Computed values

Formula, Space group, Case, Theory, Remark, ²⁹Si HFC Axx (principal value of smallest magnitude) [MHz], ²⁹Si principal hyperfine coupling constant (intermediate in magnitude) [MHz], Largest-magnitude principal value of the ²⁹Si hyperfine tensor [MHz]
diamond cubic Si, Fd-3m, "C on Si's site next to interstitial H, charge 0, spin 1/2, about C3v symmetry, nucleus: Si with 1 H at 2.14 Å and 3 Si at 2.31 Å, with the most spin", hybrid DFT (HSE06), the isotropic part lacks core polarization, -57.0, -57.0, -244
α-quartz O₂Si, P3₂21, "lead dopant on a silicon site (PbSi), charge +1, spin 1/2, about C1 symmetry, nucleus: Si with 4 O at 1.60 to 1.64 Å, 3.35 Å from the atom with the most spin", hybrid DFT (HSE06), "HSE06, which gave the structure, may spread the hole too far; the isotropic part lacks core polarization", 1.64, 2.89, 3.03